Computed values

Compound	Space group	System	Method	Remark	Result
Ti2RhIrAs2	Pm	N on As's site, site 1b at 0.12 0.5 0.88	DD-RSH-CAM	-	trap level E_t − E_v (−3/−4) 1.23 eV; trap depth E_c − E_t (−3/−4) 0.33 eV
monoclinic NaCaSiO3(OH)	P21	point defect Na_Ca	r2SCAN with HSE06 band edges	further charges may be stable	trap level E_t − E_v (0/−1) 1.80 eV; trap depth E_c − E_t (0/−1) 4.49 eV